Calculated properties

RbCu2Br3 (Cmcm, no. 63) was studied in hybrid DFT (HSE06), where its theoretical max. energy gap near E_F equals 3.361 eV and its theoretical occupied-unoccupied gap equals 3.361 eV.

Within DFT (r2SCAN), Ga4P2AsSb (P2221) is found to have a unit-cell parameter a of 5.691 Å, a b of 11.31 Å and a unit-cell parameter c of 5.676 Å.

Within DFT (r2SCAN), Ni13Cu3 (Amm2, no. 38) is found to have a DOS near E_F (about ±0.4 eV) of 1.084 states/eV per atom, a spin polarization ratio near the Fermi energy of -71.68 % and a largest on-site spin moment of 0.789 μB.

The (001) surface of Sc5TiIn6 (Immm) (19.9 Å film) was studied in hybrid DFT (HSE06), where its theoretical energy band gap equals 0.00 eV.